When a (110)-oriented DyNi4Si surface (Cmmm, No. 65) (spin-paired calculation) is calculated with r2SCAN meta-GGA, the surface energy is 2.0 J/m².
When OsTa8 (I4/mmm, No. 139) is calculated with Eliashberg theory (on r2SCAN's linear response, with PBEsol's spin-orbit correction), the Sommerfeld coefficient γ in r2SCAN, with any correction for spin-orbit coupling is 32.02 mJ/(mol K²), the superconducting temperature by anisotropic Eliashberg theory in r2SCAN, with any correction for spin-orbit coupling is 2.8 K, the electron-phonon coupling λ is 0.62, the superconducting temperature by isotropic Eliashberg theory is 2.6 K, the spread of the superconducting gap over the Fermi surface in r2SCAN, with any correction for spin-orbit coupling is 38 % and the London penetration depth without defects in r2SCAN, with any correction for spin-orbit coupling is 45 nm.
When Cr3SiTi2 (P63/mmc, No. 194) is calculated with r2SCAN meta-GGA, the bulk modulus is 200 GPa.
When AlPSeZn (R3m, No. 160) is calculated with phonons at Γ and the response to a field (r2SCAN+rVV10), the static permittivity, as AMSET was given it is 9.4 and the polar phonon's effective energy is 41 meV.
We ran r2SCAN+U on mercury ferrite (Fd-3m, No. 227) and found that its formation energy is -1.3 eV per atom.
We ran r2SCAN, with independent particles on AsCuO4 (C2/c, No. 15) (gap: own, wavelength: 193, period: 100, width: 30, height: 150) and found that its film's refractive index n at 193 nm is 1.78 and its film's extinction coefficient k at 193 nm is 0.58.
We ran r2SCAN meta-GGA on Fe13Si2 (P-1, No. 2) and found that its largest atomic moment is 2.75 μB, its magnetisation is 2.19 T, its size of the spin polarisation at Fermi level is 30 % and its lead of parallel spins over the best other order is 55 meV per magnetic atom.
When Cd4S3Se (P-43m, No. 215) is calculated with r2SCAN+rVV10, the density is 5.02 g/cm³, the energy above competing phases is 6 meV/atom and the cohesive energy is 2.92 eV/atom.
When CsF6LaSr (P-6, No. 174) is calculated with PBE0, the volume is 17 Å³ per atom.
When Se4Sn3 (Pbam, No. 55) is calculated with r2SCAN meta-GGA, the volume is 31 Å³ per atom.
We ran r2SCAN meta-GGA on the (11-26) surface of ZnGa4As4S (R3m) (remark: may be polar) and found that its surface energy is 0.9 J/m².
We ran r2SCAN meta-GGA on BCdGaO4 (I-4, No. 82) and found that its bulk modulus is 142 GPa.
We ran r2SCAN meta-GGA on tialite (aluminum titanate) and found that its free path beyond which half of the heat is carried at 300 K by the Boltzmann equation in r2SCAN is 88.9 nm and its share of the heat-carrying phonons' scattering that is by four-phonon collisions at 300 K by the Boltzmann equation in r2SCAN is 8.0 %.
When AgHf4N3 (R-3m, No. 166) is calculated with r2SCAN meta-GGA, the volume is 14 Å³ per atom.
We ran rev-vdW-DF2 on PbSb2Te4 (R-3m, No. 166) and found that its calculated band gap is 0.2 eV.
When Bi2Pb2Se5 (P-3m1, No. 164) is calculated with HSE06+D3, the calculated least direct gap is 0.71 eV, the density is 8.23 g/cm³ and the energy above competing phases is 3 meV/atom.
When BCoFe (Fmmm, No. 69) is calculated with r2SCAN meta-GGA, the formation energy is -0.2 eV per atom.
When S2Se5Y5 (C2/m, No. 12) is calculated with r2SCAN+rVV10, the bulk modulus is 76 GPa.
When a (211)-oriented A15 AuNb3 surface is calculated with r2SCAN meta-GGA, the surface energy is 2.2 J/m².
We ran G₀W₀@r2SCAN on MoO24Sb14 (P1, No. 1) and found that its electrons' onset of fast impact ionisation by G0W0 is 7.35 eV, its calculated band gap by G0W0, as the ionisation rates use it is 5.13 eV, its holes' onset of fast impact ionisation by G0W0 is 8.1 eV and its lifetime of electrons 15 eV above the conduction bottom by G0W0 is 0.92 fs.
We ran r2SCAN+rVV10 on Ag2HgGeSe3S (Cm) and found that its formation energy is -0.2 eV per atom.
When the (01-11) surface of AcHf2N3 (P-3m1) is calculated with r2SCAN meta-GGA, the work function is 2.4 eV.
When YFe6Ga6 (Immm) is calculated with DFT (PBEsol), the mean spin polarisation of a current that phonons alone scatter is 57 %, the largest spin polarisation along any direction of a current that phonons alone scatter is 77 %, the size of the mean spin polarisation of a current that phonons alone scatter is 57 % and the phonon-limited resistivity at 300 K along the best direction is 11.66 μΩ cm.
We ran r2SCAN meta-GGA on Na8O18Si7 (R-3m, No. 166) and found that its net magnetic moment is 0.0 μB per atom.
When GaIn3O6 (R3, No. 146) (temperature: 300) is calculated with r2SCAN meta-GGA, the lattice thermal conductivity in its best direction at 300 K by the Boltzmann equation in r2SCAN is 10.78 W/(m K), the mean lattice thermal conductivity with one isotope of each element at 300 K by the Boltzmann equation in r2SCAN is 10.67 W/(m K), the share of the heat-carrying phonons' scattering that is by four-phonon collisions at 300 K by the Boltzmann equation in r2SCAN is 3.9 %, the free path beyond which half of the heat is carried at 300 K by the Boltzmann equation in r2SCAN is 85.0 nm, the lattice thermal conductivity along a at 300 K by the Boltzmann equation in r2SCAN is 10.78 W/(m K) and the lattice thermal conductivity along b at 300 K by the Boltzmann equation in r2SCAN is 10.78 W/(m K).
We ran r2SCAN meta-GGA on Cu3Au-type MnNi3 and found that its net magnetic moment is 1.4 μB per atom. In the lab, MnNi3 (Pm-3m) shows a saturation moment per atom of 1.015 μB (ordered, annealed 3 weeks at 470 C, extrapolated to infinite field and 0 K, specific magnetization).
We ran r2SCAN meta-GGA on a (112)-oriented AlMnPt2 surface (I4/mmm, No. 139) and found that its work function is 4.8 eV.
We ran HSE06 hybrid DFT on BiGaTe (Pnma) and found that its calculated band gap is 1.0 eV.
When HfSi2Zr2 (P4/mbm, No. 127) is calculated with the Boltzmann equation for a metal (on r2SCAN's electron-phonon coupling, with PBEsol's spin-orbit correction), the mean free path of electrons at 300 K in r2SCAN, with any correction for spin-orbit coupling is 4.5 nm, the phonon-limited resistivity at 300 K in r2SCAN, with any correction for spin-orbit coupling is 38.42 μΩ cm, the resistivity at 300 K of a square wire 8 nm wide in r2SCAN, with any correction for spin-orbit coupling is 45.1 μΩ cm, the Drude lifetime of the electrons at 300 K is 11.6 fs, the ratio of the highest to the lowest resistivity by direction in r2SCAN, with any correction for spin-orbit coupling is 1.35 and the phonon-limited resistivity at 300 K along the best direction in r2SCAN, with any correction for spin-orbit coupling is 31.81 μΩ cm.
We ran r2SCAN meta-GGA on Al3Ge2NiSc3 (P-62m, No. 189) and found that its shear modulus is 78 GPa and its Young's modulus is 188 GPa.
We ran HSE06 hybrid DFT on HgS3Zn2 (Cc, No. 9) (temperature: 300) and found that its lattice thermal conductivity in its best direction at 300 K by the Boltzmann equation in HSE06 is 3.50 W/(m K), its mean lattice thermal conductivity with one isotope of each element at 300 K by the Boltzmann equation in HSE06 is 3.19 W/(m K), its share of the heat-carrying phonons' scattering that is by four-phonon collisions at 300 K by the Boltzmann equation in HSE06 is 21.6 %, its free path beyond which half of the heat is carried at 300 K by the Boltzmann equation in HSE06 is 132.5 nm, its lattice thermal conductivity along a at 300 K by the Boltzmann equation in HSE06 is 3.25 W/(m K) and its lattice thermal conductivity along b at 300 K by the Boltzmann equation in HSE06 is 2.81 W/(m K).
When Gd2MoO6 (C2/c, No. 15) is calculated with HSE06 hybrid DFT (remark: without spin-orbit coupling), the complexity factor of the electrons in HSE06 is 1.1, the electron mass in HSE06, in the lightest direction is 4.88 mₑ, the electron mass in HSE06, in the heaviest direction is 30.86 mₑ, the least vertical distance from the electrons' band to the next, near its edge, in HSE06 is 0.00 eV, the assured complexity factor of the electrons in HSE06 is 0.5 and the assured density-of-states mass of the electrons in HSE06 is 4.86 mₑ.